Formula  Case  Theory  Remark  Defect effective U parameter centered on charge state 0 [eV]
C on Si's site near the interface of SiO2 on 4H-SiC(11-20)  0.6 Å into the amorphous SiO2 from interface 2, at a site bonded to 1 C + 3 O  HSE06  one site in one model; involves a charge that breaks a bond of the interface's own; this method missed its lab check  2.23